| formula | symmetry | method | shear modulus of elasticity [GPa] | Young's modulus [GPa] | Poisson coefficient | ρ [g/cm^3] | bulk modulus (K) [GPa] | elastic anisotropy index Aᵁ |
|---|---|---|---|---|---|---|---|---|
| Zn4(C2O4)(PO4)2·2H2O | P21/c, #14 | r2SCAN+rVV10 | 29.3 | 76.3 | 0.30 | 3.72 | 63.0 | 0.95 |
| La2GaTe | Cmcm | r2SCAN+rVV10 | 30.9 | 78.5 | 0.27 | 6.35 | 56.7 | 1.1 |